Mo (110), bare, TaCl5 adsorbed on a full inhibitor layer of aniline (bound by aniline → C6H6N* + ½ H2; 2.6 per nm²), simulation cell cross-section 1.54 nm² / r2SCAN+rVV10 / shortest distance from the molecule's Ta to an inhibitor's C 2.47 Å / height of the precursor's Ta above the undisturbed layer's top heavy atom 2.6 Å / net Bader charge of the adsorbed molecule -0.34 e